With PET-MAD-S 1.6 (machine-learned potential), we obtain for tetragonal BaAl2S4 (I422) a V/N of 25.8 Å³ per atom.